With r2SCAN meta-GGA, we obtain for C4 O1 Ti5 (space group Immm, #71) a V$_{zz}$(O) of 0.33 ×10²¹ V/m², a (V$_{xx}$ − V$_{yy}$)/V$_{zz}$ at the O site of 0.50, a modulus of the oxygen nuclear quadrupole coupling e²Qq/h of 0.207 MHz and a highest nuclear quadrupole resonance frequency of oxygen of 0.059 MHz.
Calculations on Mg5NbIr6 (space group Immm) with r2SCAN meta-GGA yield a V$_{zz}$(Nb) of 0.81 ×10²¹ V/m², a (V$_{xx}$ − V$_{yy}$)/V$_{zz}$ at the Nb site of 0.56, a modulus of the niobium nuclear quadrupole coupling e²Qq/h of 6.25 MHz and a highest nuclear quadrupole resonance frequency of niobium of 1.02 MHz.
Calculations on Ca2Cu2In (space group Immm) with r2SCAN meta-GGA yield a V$_{zz}$(Ca) of 1.09 ×10²¹ V/m², a (V$_{xx}$ − V$_{yy}$)/V$_{zz}$ at the Ca site of 0.36, a modulus of the calcium nuclear quadrupole coupling e²Qq/h of 1.08 MHz, a highest nuclear quadrupole resonance frequency of calcium of 0.228 MHz, a V$_{zz}$(Cu) of 5.27 ×10²¹ V/m² and a (V$_{xx}$ − V$_{yy}$)/V$_{zz}$ at the Cu site of 0.27.
With r2SCAN+U, we obtain for Mg3Ni5O8 (space group R-3m) a V$_{zz}$(Mg) of -0.135 ×10²¹ V/m², a (V$_{xx}$ − V$_{yy}$)/V$_{zz}$ at the Mg site of 0.57, a modulus of the magnesium nuclear quadrupole coupling e²Qq/h of 0.650 MHz and a highest nuclear quadrupole resonance frequency of magnesium of 0.185 MHz.
Calculations on Bi1 Mg1 Y2 (space group P4/mmm, #123) with r2SCAN+rVV10 yield a V$_{zz}$(Y) of -0.57 ×10²¹ V/m², a (V$_{xx}$ − V$_{yy}$)/V$_{zz}$ at the Y site of 0.20, a V$_{zz}$(Mg) of 1.71 ×10²¹ V/m², a (V$_{xx}$ − V$_{yy}$)/V$_{zz}$ at the Mg site of 0.01, a modulus of the magnesium nuclear quadrupole coupling e²Qq/h of 8.23 MHz and a highest nuclear quadrupole resonance frequency of magnesium of 2.47 MHz.
Calculations on TiNbB4 (space group P6/mmm) with r2SCAN meta-GGA yield a V$_{zz}$(Ti) of 2.28 ×10²¹ V/m², a (V$_{xx}$ − V$_{yy}$)/V$_{zz}$ at the Ti site of 0.00, a modulus of the titanium nuclear quadrupole coupling e²Qq/h of 13.6 MHz, a highest nuclear quadrupole resonance frequency of titanium of 2.92 MHz, a V$_{zz}$(Nb) of 4.08 ×10²¹ V/m² and a (V$_{xx}$ − V$_{yy}$)/V$_{zz}$ at the Nb site of 0.00.
With r2SCAN+rVV10, we obtain for P1 Rb1 Se3 Te1 (space group C2/m, #12) a V$_{zz}$(Te) of -89.0 ×10²¹ V/m² and a (V$_{xx}$ − V$_{yy}$)/V$_{zz}$ at the Te site of 0.66.
With r2SCAN+U, we obtain for Cl8 K1 Pu1 Sn2 (space group P$\bar{1}$, #2) a V$_{zz}$(K) of -1.25 ×10²¹ V/m², a (V$_{xx}$ − V$_{yy}$)/V$_{zz}$ at the K site of 0.60, a modulus of the potassium nuclear quadrupole coupling e²Qq/h of 1.82 MHz, a highest nuclear quadrupole resonance frequency of potassium of 0.963 MHz, a V$_{zz}$(Sn) of -14.5 ×10²¹ V/m² and a (V$_{xx}$ − V$_{yy}$)/V$_{zz}$ at the Sn site of 0.14.